Calculated properties

Crystal  Case  Method  Remark  High-frequency relative permittivity ε$_{∞}$ perpendicular to c  out-of-plane optical dielectric constant (parallel to c)
wurtzite GaN co-doped with Zn (4.17% of cation sites) and Zr (4.17% of cation sites)  zero pressure, one Ga$_{44}$Zn$_{2}$Zr$_{2}$N$_{48}$ SQS  r2SCAN+rVV10  this method missed its lab check  5.54  5.73
wurtzite GaN co-doped with Mg (25% of cation sites) and Ti (25% of cation sites)  zero pressure, one Ga$_{24}$Mg$_{12}$Ti$_{12}$N$_{48}$ SQS  PBEsol  the same calculation in r2SCAN+rVV10 missed its lab check  6.40  6.67
wurtzite-structure GaN with 33.3% of its cation sites occupied by Y  (0001) layer biaxially strained by +3%, one Ga$_{32}$Y$_{16}$N$_{48}$ quasirandom cell, no configurational averaging  PBEsol  the same calculation in r2SCAN+rVV10 missed its lab check  6.77  6.80
wurtzite-structure GaN with 33.3% of its cation sites occupied by Lu  (0001) layer biaxially strained by +3%, one Ga$_{32}$Lu$_{16}$N$_{48}$ quasirandom cell, no configurational averaging  PBEsol  the same calculation in r2SCAN+rVV10 missed its lab check  6.52  6.73
wurtzite AlN co-doped with Sr (25% of cation sites) and Hf (25% of cation sites)  zero pressure, one Al$_{24}$Sr$_{12}$Hf$_{12}$N$_{48}$ SQS  PBEsol  the same calculation in r2SCAN+rVV10 missed its lab check  6.00  6.14
Zn$_{0.67}$Mg$_{0.33}$O in the wurtzite structure with 6.25% of its O atoms removed without charge compensation  zero pressure, one Zn$_{32}$Mg$_{16}$O$_{45}$ SQS  LDA  the same calculation in r2SCAN+rVV10 missed its lab check  4.27  4.40
wurtzite GaN co-doped with Zn (8.33% of cation sites) and Hf (8.33% of cation sites)  zero pressure, one Ga$_{40}$Zn$_{4}$Hf$_{4}$N$_{48}$ SQS  HSE06  the same calculation in r2SCAN+rVV10 missed its lab check  5.29  5.48
wurtzite AlN co-doped with Ca (16.7% of cation sites) and Ti (16.7% of cation sites)  zero pressure, one Al$_{32}$Ca$_{8}$Ti$_{8}$N$_{48}$ SQS  PBEsol  the same calculation in r2SCAN+rVV10 missed its lab check  5.66  5.90